DFT-r2SCAN run on Rh_i in amorphous TiSi2O6, q = +2, midgap Fermi level, mean over the most stable site in each supercell (remark: not checked against measurements; a learned potential made the glass) finished: insertion energy relative to bulk Rh = 2.29 eV, insertion energy relative to an isolated Rh atom = -3.11 eV